PBEsol run on ScCrC2 (space group Pnma) finished: heat of formation = -0.3 eV per atom
r²SCAN+rVV10 run on langasite-type Sr3Ga3TaSi2O14 finished: heat of formation = -3.0 eV per atom
r2SCAN run on Ho2VO4(PO4) (space group I-4m2) finished: heat of formation = -3.3 eV per atom
r2SCAN run on BaY7Mo8F48 (space group R-3) finished: heat of formation = -3.4 eV per atom
r2SCAN run on Zn3AlAsS3 (space group R3m) finished: heat of formation = -0.9 eV per atom
r2SCAN run on CaSnSe2 (space group R-3m) finished: heat of formation = -1.3 eV per atom
r2SCAN run on LiMgCuAl (space group F-43m) finished: heat of formation = -0.2 eV per atom
HSE06 run on Ba2Sn3S8 (space group C2/m) finished: heat of formation = -1.0 eV per atom
r2SCAN run on Ga2TeS2 (space group I41md) finished: heat of formation = -0.7 eV per atom
r²SCAN+rVV10 run on ScZrNi2Sn2 (space group R3m) finished: heat of formation = -0.7 eV per atom
r2SCAN run on Mn3SiC (space group R-3m) finished: heat of formation = -0.1 eV per atom
r2SCAN run on YTi4N5 (space group R-3m) finished: heat of formation = -1.9 eV per atom